First-principles data

## α-cristobalite SiO2(101) with 4.9 single silanols per nm², etch step (*O)2Si(OH)2 + HF(g) → (*O)SiF(OH)2 + *OH (HF breaking the Si-O back bond; once the site has reacted with 1 H2O), 1.63 nm² cell
transition-state theory on HSE06-D3(BJ)//r2SCAN+rVV10 with a ωB97M-V cluster correction results
remark: r2SCAN+rVV10 missed its lab check on barriers
decadic logarithm of the barrier-crossing frequency per vacant site in s⁻¹ from the gas at 1 Torr and 25 °C: -12.3
decadic logarithm of the barrier-crossing frequency per vacant site in s⁻¹ from the gas at 1 Torr and 250 °C: -6.4
decadic logarithm of the barrier-crossing frequency per vacant site in s⁻¹ from the gas at 1 Torr and 600 °C: -3.2
log10 of the rate constant in s⁻¹ for reaction from the adsorbed state at 25 °C: -11.4
log10 of the rate constant in s⁻¹ for reaction from the adsorbed state at 250 °C: -1.5
log10 of the rate constant in s⁻¹ for reaction from the adsorbed state at 600 °C: 3.7

## Cl-terminated Si(001)-(2×1) under −3.0% in-plane strain, reaction H(g) + Cl* → HCl(g) (abstraction by a radical) at a surface Si atom, 2.22 nm² slab cell
transition-state theory on RPBE//r2SCAN+rVV10 results
remark: r2SCAN+rVV10 missed its lab check on barriers
log10 of the number of barrier crossings per second per free site from the gas at 1 Torr, 400 °C: 4.0
log10 of the number of barrier crossings per second per free site from the gas at 1 Torr, 600 °C: 4.5
log10 of the number of barrier crossings per second per free site from the gas at 1 Torr, 800 °C: 4.8
log10 of the number of barrier crossings per second per free site from the gas at 1 Torr, 1000 °C: 5.0